Calculated properties

Crystal  Space group  Case  Functional  Calculated band gap [eV]
CsZnBiF6  P312  -  r²SCANh  5.76
AlGa$_{3}$BP$_{5}$  R3m  -1.5% uniaxial strain along [11-20]  HSE  1.51